DFT results

- Ca2As in I4/mmm, spin polarization neglected: r2SCAN ΔEf -1.1 eV atom⁻¹
- hexagonal ReB2: r2SCAN crystal density 12.68 g/cm^3, decomposition energy (negative if stable) -92 meV atom⁻¹, crystal binding energy relative to isolated atoms 7.10 eV atom⁻¹, density of states at the Fermi energy 0.20 per eV per atom [measured: density 12.68 g/cm³ (hexagonal, theoretical density)]
- Pd3La4O8 in I4/mmm: r2SCAN ΔEf -2.5 eV atom⁻¹
- Nb2LiKO4(0001) in P63/mmc: r2SCAN (remark: may be polar) γ_surf 2.2 J/m^2
- ZrHf2O in Cc: r2SCAN modulus of rigidity (G) 77 GPa, Young's modulus (Y) 198 GPa
- CaY3ZnInSe8 in R3m: derived from HSE06, and from the study of doping limits (r2SCAN+rVV10, against HSE06's band edges) energy difference between the n-type and p-type doping limits 0.52 eV
- Bi7As9O24 in P1: r2SCAN ΔEf -1.3 eV atom⁻¹
- Co2TeO6 in P42/mnm: r2SCAN+U ΔEf -1.2 eV atom⁻¹